Computed values

[PBE+D3] InAlSb2 (R3m): computed widest gap in the density of states around E_F = 0.470 eV, computed E_LUMO − E_HOMO = 0.470 eV
[hybrid DFT (HSE06)] C2 Si1 Zr1(112̄0) surface (No. 160), 9.9 Å film: computed VBM–CBM gap = 1.46 eV